r2SCAN meta-GGA predicts that RuCuCa2O6 (#5) has a net magnetic moment of 0.10 μB/atom.
r2SCAN+rVV10 predicts that CsRbY2Se4 (P-6m2) has an electron mass (in the ab plane) of 0.49 m_e and an electron mass (along c) of 0.64 m_e.
r2SCAN+U+rVV10 gives NaVCl4 (C2/c) an other spins edge below the valence band top of 0.81 eV and an other spins edge above the conduction band bottom of 1.20 eV.
r2SCAN meta-GGA gives TiZrLi4O6 (#5) an energy above hull of 22 meV/atom, a cohesive energy of 5.70 eV/atom and a density of 3.80 g/cm³.